crystal & symmetry & case & functional & remark & result \\
\hline
gray tin (elemental tin) & - & (311) slab, slab thickness 5.9 Å, H-passivated & LDA & - & electron affinity 3.73 eV \\
Ru4RhAl5 & - & (110) film, about 9 Å thick ({310} on the underlying cubic axes) & optB88-vdW & - & density of states within about 0.2 eV of the Fermi level 0.843 states/eV per atom \\
Ag2 Al2 S3 Se1 & C2 & - & r²SCAN & - & lattice constant a 11.93 Å; lattice constant b 5.748 Å; lattice constant c 5.849 Å \\
Sb1 Sc4 Te3 (100) surface & I4/mmm & 14.5 Å thick & r²SCAN & - & surface energy 0.39 J/m2 \\
Ga3 La2 Rh4 Zn1 & P-4m2 & - & r2SCAN+rVV10+SOC & - & density of states within about 0.4 eV of the Fermi level 0.464 states/eV per atom \\
Ta13Cr3 & Amm2 & neutral Ta vacancy (site 3 of 7), 32-atom cell & HSE06 & - & density of states within about 0.4 eV of the Fermi level 0.861 states/eV per atom \\
Cu2 S4 Si1 Sr1 & I-42m & substitutional Ge on the Si site (Ge_Si), 1-in-4 replacement & HSE06 & - & substitution energy 1.10 eV \\
S4 Se2 Ti1 Zr2 & Cm & isolated sheet, N = 2 layers & rVV10 & - & mean distance to the nearest neighbour 2.526 Å; height between the outermost atoms 9.038 Å; mean spacing of the layers 5.937 Å \\
O3 Sr1 (100) surface & Aea2 & 11.7 Å thick & LDA & - & calculated smallest direct gap 2.229 eV \\
ferroelectric LiNbO3 & R3c & Ir substituting for Nb, 1 in 8 & SOGGA & - & net spin moment of the cell 1.999 μB; largest spin moment on one atom 1.044 μB \\
C1 O4 Ti8 & P-4m2 & neutral Ti interstitial (Ti_i), supercell size: 26 atoms & LDA & - & density of states within about 0.4 eV of the Fermi level 0.607 states/eV per atom \\
Ge2 La1 Zn1 & Cmcm & - & SevenNet-l3i5 (machine-learned potential) & - & energy of formation -0.57 eV/atom \\
SrAl4O7 (strontium dialuminate) & C2/c & substitutional Se on the Al site (Se_Al) (site 1 of 2), 1-in-8 replacement & r2SCAN+D3(BJ)-ATM & - & substitution energy 9.32 eV \\
Cu2 La1 Si2 Y1 (11-20) surface & P-3m1 & 6.2 Å thick & AM05 & doubtful: it includes the strain energy of another functional's geometry & surface energy 1.72 J/m2 \\
Bi1 C4 Y8 & C2/m & neutral Y vacancy (V_Y) (site 4 of 4), supercell size: 26 atoms, reference: pure elements & GGA-PBEsol & - & defect formation energy 3.24 eV \\
Al1 N1 Ti1 & I-4m2 & neutral Al vacancy (V_Al), supercell size: 30 atoms & LDA & doubtful: the average over energy may be far from the value at the Fermi level itself, and can even change the other way & density of states within about 0.4 eV of the Fermi level 0.603 states/eV per atom \\